DFT-r2SCAN predicts that Ga$_{4}$Zn in Fmmm has an interband imaginary permittivity ε″ at 0.5 eV of 134, an interband imaginary permittivity ε″ at 0.75 eV of 73, an interband imaginary permittivity ε″ at 1 eV of 34, an interband imaginary permittivity ε″ at 1.25 eV of 28, an interband imaginary permittivity ε″ at 1.5 eV of 21 and an interband imaginary permittivity ε″ at 2 eV of 13. DFT-r2SCAN predicts that IrRhNbTa in I-4m2 has an interband imaginary permittivity ε″ at 0.5 eV of 81, an interband imaginary permittivity ε″ at 0.75 eV of 28, an interband imaginary permittivity ε″ at 1 eV of 19, an interband imaginary permittivity ε″ at 1.25 eV of 11, an interband imaginary permittivity ε″ at 1.5 eV of 12 and an interband imaginary permittivity ε″ at 2 eV of 25. DFT-r2SCAN gives HfTiMnFe in P4mm an interband imaginary permittivity ε″ at 3 eV of 16 and an interband imaginary permittivity ε″ at 5 eV of 9.8. DFT-r2SCAN gives Ti2Pd8Au in C2/m an interband imaginary permittivity ε″ at 3 eV of 17 and an interband imaginary permittivity ε″ at 5 eV of 6.4.